Simulation summary

compound & space group & theory & result \\
\hline
AuCu3-type TbTl$_3$ & - & r2SCAN & ε$_2$^inter(3 eV) 10; ε$_2$^inter(5 eV) 6.3 \\
Bi1 Ca4 Pt1 & C2/c & r2SCAN & ε$_2$^inter(3 eV) 7.8; ε$_2$^inter(5 eV) 4.9 \\
Bi2 La3 Te1 & Immm & r2SCAN+rVV10 & ε$_2$^inter(0.5 eV) 0.88; ε$_2$^inter(0.75 eV) 0.30; ε$_2$^inter(1 eV) 0.17; ε$_2$^inter(1.25 eV) 0.45; ε$_2$^inter(1.5 eV) 4.4; ε$_2$^inter(2 eV) 8.6 \\
Ni1 Se3 Te4 Y8 & R-3m & r2SCAN+rVV10 & ε$_2$^inter(3 eV) 5.3; ε$_2$^inter(5 eV) 9.3 \\
Al4 La3 Ni4 & I-43m & r2SCAN & ε$_2$^inter(0.5 eV) 51; ε$_2$^inter(0.75 eV) 37; ε$_2$^inter(1 eV) 26; ε$_2$^inter(1.25 eV) 28; ε$_2$^inter(1.5 eV) 32; ε$_2$^inter(2 eV) 21 \\
C$_{20}$H$_{28}$AuS$_6$ & P-1 & r2SCAN+rVV10 & ε$_2$^inter(0.5 eV) 0.00; ε$_2$^inter(0.75 eV) 2.7; ε$_2$^inter(1 eV) 3.4; ε$_2$^inter(1.25 eV) 0.28; ε$_2$^inter(1.5 eV) 0.49; ε$_2$^inter(2 eV) 0.08 \\
Ir1 Mg1 Sr1 Zn1 & R3m & r2SCAN & ε$_2$^inter(0.5 eV) 66; ε$_2$^inter(0.75 eV) 30; ε$_2$^inter(1 eV) 16; ε$_2$^inter(1.25 eV) 13; ε$_2$^inter(1.5 eV) 15; ε$_2$^inter(2 eV) 20 \\
Au2 In2 Rb1 & C2/m & r2SCAN & ε$_2$^inter(0.5 eV) 37; ε$_2$^inter(0.75 eV) 39; ε$_2$^inter(1 eV) 42; ε$_2$^inter(1.25 eV) 25; ε$_2$^inter(1.5 eV) 20; ε$_2$^inter(2 eV) 10 \\